First-principles data

rev-vdW-DF2 run on Si(111) surface with all other sites capped by H, band of the antisymmetric deformation of SiH3 bonded to Si (2 modes per cell) at the reacting site after the step SiH4(g) → SiH3* + H* (at two neighbouring top atoms (bare Si and bare Si)), 1.2 nm² per periodic cell (remark: the product may have lower forms) finished: intensity-weighted ⟨ν̃_harm⟩ = 905 cm-1
r2SCAN+rVV10 run on α-cristobalite SiO₂(101) surface with 4.9 single silanol groups per nm², band of the Si-O stretch of OH bonded to Si (mixed with the motion of the slab's own bonds; one mode per cell) at the reacting site after the step O-H* + SiMe3Cl → O-SiMe2Cl* + CH4, 1.6 nm² per periodic cell (remark: such values missed their lab check in r2SCAN+rVV10; the product may have lower forms) finished: harmonic frequency = 969 cm-1, harmonic band position after H → D exchange = 944 cm-1
r²SCAN run on baddeleyite-type hafnium dioxide, Al replacing Hf neighboring an interstitial H atom, charge -2, C1 symmetry, local vibrational mode: the highest of 3 finished: harmonic vibrational frequency = 1408 cm-1, harmonic wavenumber with deuterium substituted for the hydrogen atom of the defect = 1014 cm-1